First-principles data

PBEsol gives Ag2AlCu4(11-20) (R3m, no. 160) (t_film = 5.5 Å) a calculated E_gap of 0.00 eV.

r2SCAN gives the (10-10) surface of In3Ga4Ge2 (P-62m) (12.5 Å film) a surface energy per unit area of 0.46 J m-2.

HSE06 predicts that BeCdHgS3 (P3m1, no. 156) has a unit-cell parameter a of 3.914 Å, a unit-cell parameter c of 9.838 Å, a ρ of 5.321 g/cm^3, a mean nearest-neighbor separation of 2.317 Å and a shortest nearest-neighbor distance of 2.044 Å.

r2SCAN+SOC predicts that ordered LaAs0.8Sb0.2 (Immm, no. 71) has a density of states within about 0.4 eV of the Fermi energy of 0.107 states/eV per atom.

PBEsol gives a neutral Mn vacancy in RaMn2O3 (C2/m) (36-atom cell, from the pure elements) a formation enthalpy of -0.35 eV.

LDA gives the (001) surface of orthorhombic CaTiO3 (Pnma) (8.0 Å film) (remark: doubtful: it includes the strain energy of another functional's geometry) a surface energy per unit area of 1.40 J m-2.

DD-RSH-CAM gives Vac_Se^0 (site 1 of 4) in ordered Cd0.75Hg0.25Se (Pm, no. 6) (32-atom supercell) a calculated max. energy gap near EF of 2.055 eV and a calculated electronic gap between occupied and empty levels of 2.055 eV.

r2SCAN+rVV10 predicts that BaGa2Ni(001) (Cmcm, no. 63) (t_film = 10.6 Å) (remark: doubtful: it includes the strain energy of another functional's geometry) has a surface energy per unit area of 1.05 J m-2.

When Rb2TeCl6 (K2PtCl6 type, Fm-3m) is measured, the refractive index is 1.867 (at 589 nm). PBEsol predicts that Rb2TeCl6 (I4/m) has a wavenumber of the lowest-lying optical phonon at the Brillouin zone centre (negative if imaginary) of 21.57 cm-1, an average high-frequency dielectric constant of 3.404, an orientationally averaged refractive index in the long-wavelength limit of 1.845 and a birefringence (ne − no) of -0.001.

PET-OMat-S (machine-learned potential) predicts that Ge2Se2SnTe(110) (Cmc2_1, no. 36) (t_film = 11.4 Å) has a surface energy per unit area of 0.07 J m-2.

vdW-DF2 gives a two-dimensional crystal of Cl3V (R-3, no. 148) (thickness 1 layer) (remark: doubtful: it includes the strain energy of another functional's geometry) a ΔHf of -1.56 eV/atom.

HISS predicts that HgS2Sn (P-1, no. 2) has a calculated E_gap of 0.00 eV.

r2SCAN predicts that BrCaEuP (P2/m, no. 10) has a calculated E_gap of 0.00 eV.

TM predicts that At2FLa (R3m, no. 160) (remark: doubtful: it includes the strain energy of another functional's geometry) has a ΔHf of -2.52 eV/atom.

HISS gives AuBi2Ca(100) (P4/nmm, no. 129) (t_film = 11.7 Å) a density of states within about 0.2 eV of the Fermi energy of 0.359 states/eV per atom.

r2SCAN+rVV10 predicts that barite-type ClO4Tl(001) (t_film = 11.2 Å) has an ionisation energy of 7.61 eV.

mBEEF gives FeGeMn(010) (Pmmn, no. 59) (t_film = 9.4 Å) (remark: doubtful: it includes the strain energy of another functional's geometry) a surface energy per unit area of 1.72 J m-2.

HSE12 gives Ni4Pd4Rh(100) (I4/mmm, no. 139) (t_film = 7.9 Å) (remark: doubtful: it includes the strain energy of another functional's geometry) a surface energy per unit area of 1.18 J m-2.

PBEsol predicts that Au4Ba2MgSi3 (P-4m2, no. 115) has a density of states within about 0.4 eV of the Fermi energy of 0.422 states/eV per atom.

HSE06 gives CrHf2In (P4/mmm, no. 123) a density of states within about 0.2 eV of the Fermi energy of 0.424 states/eV per atom and an average electron speed at the Fermi level of 4.132 10⁵ m/s.

PET-MAD-S 1.6 (machine-learned potential) gives Fr2I5Na3(010) (C2/m, no. 12) (t_film = 9.9 Å) a surface energy per unit area of 0.19 J m-2.

WC predicts that Ga_Si (next to 3 Co and 6 Nb) in Co3GeNb3Si2 (P-6, no. 174) (25% Ga doping) (remark: doubtful: the average over energy may be far from the value at the Fermi level itself, and can even change the other way) has a density of states within about 0.4 eV of the Fermi energy of 0.842 states/eV per atom and a spin polarization near the Fermi level of -2.45 %.

PBEsol predicts that Sr_Ba (site 2 of 2) in nine-layer rhombohedral BaO3Ru (1 in every 6 substituted) has a density of states within about 0.4 eV of the Fermi energy of 0.586 states/eV per atom.

HSE06 gives the (100) surface of TaCoNi2 (I-4m2) (9.1 Å film) a density of states within about 0.2 eV of the Fermi energy of 0.516 states/eV per atom.